Computed values

optPBE-vdW predicts that orthorhombic Mo3WSi4Ge4 (Immm) (remark: doubtful: it includes the strain energy of another functional's geometry) has a ΔE_mix vs. Cmmm MoSiGe and Cmmm WSiGe of 0.137 meV atom⁻¹.